First-principles data

formula; space group; system; method; remark; result
In3GaSe4; R3m; neutral Ga vacancy, 32-atom cell; rVV10; -; "avg. 1NN radial relaxation around the defect (+ outward, − inward) -0.514 angstrom; largest atomic shift in the host crystal 1.191 angstrom"
Ru4Mo11MnC8N8; P3m1; -; r²SCAN; -; "lattice constant a 5.759 angstrom; cell parameter along the c axis 11.14 angstrom"
Mg3Y3Au2Ga intermetallic; P-62m; -; PBEsol; doubtful; electronic density of states near the Fermi level (within about 0.2 eV) 0.623 states/eV per atom
ordered GeS0.4Se0.4Te0.2; Cm; neutral selenium vacancy (site 2 of 2), 30 atoms per supercell; PBEsol; -; "avg. 1NN radial relaxation around the defect (+ outward, − inward) -0.334 angstrom; largest atomic shift in the host crystal 0.847 angstrom"
cesium indium bromide CsInBr3; R-3; cadmium substitutional on indium (site 1 of 2), sublattice concentration 1/6; HSE06; doubtful: it includes the strain energy of another functional's geometry; ΔE_sub 0.55 eV
VTe2; R3m; sheet, 1 layer; r2SCAN+D3(BJ); -; total magnetic moment per atom 0.33 μ_B/atom
zirconium molybdenum nitride Zr3Mo3N4; R32; -; HSE06; -; electronic density of states near the Fermi level (within about 0.4 eV) 0.380 states/eV per atom
FePt4Pd4 intermetallic; I4/mmm; (110)-oriented surface, t_film = 17.4 Å; optPBE-vdW; -; "electronic density of states near the Fermi level (within about 0.2 eV) 1.126 states/eV per atom; spin polarisation near the Fermi level -8.89 %; maximum site-projected spin moment 3.222 Bohr magnetons"
K2Li2ZrTe4; C2; Sb substituting for Zr, 1 in 4; PBEsol; -; "net spin magnetisation per cell 0.998 Bohr magnetons; maximum site-projected spin moment 0.106 Bohr magnetons"
Au5Sn intermetallic; R32; bismuth substitutional on tin, sublattice concentration 1/4; HSE12s; -; electronic density of states near the Fermi level (within about 0.4 eV) 0.238 states/eV per atom
calcium bismuth nitride Ca9Bi3N2; P-3m1; neutral carbon interstitial defect, 28-atom supercell, referenced to the pure elements; LDA; -; defect formation enthalpy ΔHf -0.08 eV
zinc rhenium fluoride ZnReF6; R-3; (11-20)-oriented surface, t_film = 5.2 Å; r²SCAN; -; E_surf 0.82 J/m2
MnNiSn intermetallic; P63/mmc; -; r²SCAN; -; "electronic density of states near the Fermi level (within about 0.2 eV) 0.561 states/eV per atom; spin polarisation near the Fermi level -52.11 %; maximum site-projected spin moment 3.924 Bohr magnetons"
NbMo3WAl intermetallic; Cm; -; HSE06; -; calculated energy gap 0.00 eV
Ag2Zn8Ga intermetallic; C2/m; (100)-oriented surface, t_film = 6.7 Å; HSE12; doubtful: it includes the strain energy of another functional's geometry; E_surf 0.93 J/m2
Ni9CuSi2; P4/mmm; neutral Ni vacancy (site 2 of 4), 48-atom cell, from the pure elements; r²SCAN; doubtful; defect formation enthalpy ΔHf 1.51 eV
NbNaKOF5; P4/nmm; (100)-oriented surface, t_film = 11.9 Å; r²SCAN; -; "average nearest-neighbor distance ⟨dNN⟩ 2.050 angstrom; extent of the slab's atomic coordinates along the surface normal 11.58 angstrom; minimum distance between any two atoms 1.724 angstrom"
palladium nickel antimonide PdNiSb; F-43m; (110)-oriented surface, t_film = 10.4 Å; PBEsol; -; E_surf 1.26 J/m2
Y2HfGa2 intermetallic; P4/mbm; -; v2-sregTM; -; calculated energy gap 0.00 eV
GeBi4STe6; P-3m1; bromine substitutional on tellurium (site 3 of 3), sublattice concentration 1/18; HSE06; doubtful: it includes the strain energy of another functional's geometry; ΔE_sub 0.01 eV
molybdenum nitride MoN; Pm-3m; -; PBEsol+DMFT; -; "largest lasting magnetic moment of any d shell in the paramagnetic regime 0.089 Bohr magnetons; maximum instantaneous local moment of a d shell 1.704 Bohr magnetons; quasiparticle mass renormalisation 1.109"
tantalum tungsten molybdenum sulfide Ta2W2MoS10; Cm; -; rVV10; -; formation energy from the elements -1.02 eV/atom
Ca2AgZn5 intermetallic; P21/m; neutral silver self-interstitial, 32 atoms per supercell; HISS; -; electronic density of states near the Fermi level (within about 0.4 eV) 0.364 states/eV per atom
SrNi4In2 intermetallic; I4/mcm; (100)-oriented surface, t_film = 7.8 Å; HSE06; doubtful: it includes the strain energy of another functional's geometry; E_surf 1.14 J/m2
SrCa5Ga4P8; C2; -; SCAN+rVV10; -; conduction-band effective mass 0.40 m_0
wolframite-type TaGaO4; -; gadolinium substitutional on tantalum, sublattice concentration 1/4; r²SCAN; -; "net spin magnetisation per cell 5 Bohr magnetons; maximum site-projected spin moment 6.840 Bohr magnetons"
AuCu intermetallic; I41/amd; (001)-oriented surface, t_film = 12.0 Å; r²SCAN; -; E_surf 1.26 J/m2
rubidium silver sulfide Rb2Ag4S3; C2/m; selenium substitutional on sulfur (site 2 of 3), sublattice concentration 1/12; r2SCAN+SOC; doubtful: it includes the strain energy of another functional's geometry; ΔE_sub -0.01 eV
yttrium nickel copper arsenide Y2Ni4CuAs3; P-4m2; neutral antisite nickel on the arsenic sublattice (5-fold site), 30 atoms per supercell; LDA; doubtful: the average over energy may be far from the value at the Fermi level itself, and can even change the other way; electronic density of states near the Fermi level (within about 0.4 eV) 0.655 states/eV per atom
ordered In0.5Al0.5As; Amm2; lead substitutional on indium (8-fold site), sublattice concentration 1/12; r²SCAN; -; ΔE_sub 0.10 eV
ordered CsCuCdSe0.5S1.5; Cm; -; r²SCAN; -; B0 22 GPa
ZnCu2GeS2Te2; Fmm2; -; r2SCAN+D3(BJ); -; electronic density of states near the Fermi level (within about 0.4 eV) 0.109 states/eV per atom